| compound | case | functional | remark | ¹⁷O C_Q [MHz] |
|---|---|---|---|---|
| amorphous InGaZnO4 of low density (4.75 g/cm³) | O atom (bonded to 2 In and 2 Zn; 3.66 Å from the defect) at an O vacancy holding one H (charge -1; as H on metal; the missing O was bonded to 2 In and 1 Zn; nearest metals In at 1.4 Å, In at 2.4 Å, Zn at 2.6 Å, Ga at 3.1 Å and In at 3.7 Å) | HSE06 on r2SCAN geometries | such values missed their lab check; a learned potential made the glass; metals trap two of the electrons, and in HSE06 such forms are almost never as stable as charge +1 | 2.51 |